Ti₅Ta₃C₄ (R3m), V_Ti (q = 0) defect (site 3 of 3), 24 atoms/cell | r²SCAN | average displacement of first-nearest-neighbor atoms away from the defect site 0.053 Å | maximum host-atom displacement 0.086 Å
Ta₅W (Cmmm), V_Ta (q = 0) defect (next to 12 Ta and 2 W), 24 atoms/cell | r²SCAN (remark: doubtful: the result may have an error that comes from the set-up or the analysis) | average displacement of first-nearest-neighbor atoms away from the defect site -0.043 Å
ZrSn4S2Se8 (P3m1), neutral Se-on-Sn antisite (site 1 of 4), 45-atom cell | r2SCAN+D3(BJ) | average displacement of first-nearest-neighbor atoms away from the defect site -0.005 Å | maximum host-atom displacement 0.082 Å
Ni₂AuSn₂ (P3m1), Ni_Au (q = 0) defect, 30 atoms/cell | r²SCAN | average displacement of first-nearest-neighbor atoms away from the defect site -0.080 Å | maximum host-atom displacement 0.179 Å
Au3Cu5 (Cmmm), neutral Cu vacancy (site 1 of 3), 32-atom cell | r²SCAN | average displacement of first-nearest-neighbor atoms away from the defect site -0.002 Å | maximum host-atom displacement 0.059 Å
ordered GaSe₀.₇₅S₀.₂₅ (C2/m), V_Se (q = 0) defect (site 2 of 3), 32 atoms/cell | r2SCAN+D3(BJ) | average displacement of first-nearest-neighbor atoms away from the defect site -0.105 Å | maximum host-atom displacement 0.480 Å
ordered SnS₁.₅Se₀.₅ (P3m1), V_Se (q = 0) defect, 24 atoms/cell | r2SCAN+D3(BJ) | average displacement of first-nearest-neighbor atoms away from the defect site 0.001 Å | maximum host-atom displacement 0.624 Å
In₈P₃AsSb₄ (Pm), V_In (q = 0) defect (site 3 of 8), 32 atoms/cell | r²SCAN | average displacement of first-nearest-neighbor atoms away from the defect site -0.190 Å | maximum host-atom displacement 0.465 Å